According to r2SCAN, orthorhombic Ti6AgIn5 (Cmmm, no. 65) has an electrons per atom (filled shells, In 5p) of 2.5 and a band centre from the Fermi level (filled shells, In 5p) of -3.23 eV.